First-principles data

## Al2O3(0001) (α phase, clean surface), C atom (bonded to 3 H and N; one of 4 alike) of intact adsorbed SiMe2(NMe2)2, coverage = 0.73/nm2
HSE06 ΔSCF on r2SCAN+rVV10 geometries results
remark: not checked against measurements; at best metastable, as a reacted form is lower
C 1s core-level binding energy minus that of C bonded to 3 H and one N in SiMe2(NMe2)2(g): 0.42 eV